[r2SCAN on r2SCAN+rVV10 geometries] low-density amorphous SiO2, one Ar atom, at the bottleneck of one simulation cell, within a ring of 10 Si and 10 O, centered 2.87 Å from the nearest atom of the unperturbed glass, shortest contact Ar···O 2.97 Å (remark: not checked against measurements; the glass is a bond-switching model; the top is approximate, as no saddle converged): energy barrier for permeation from the gas phase to the highest saddle point on the most favourable path through the glass = 0.11 eV, migration energy Em (deepest site to the peak of the lowest-barrier path across the glass) = 0.18 eV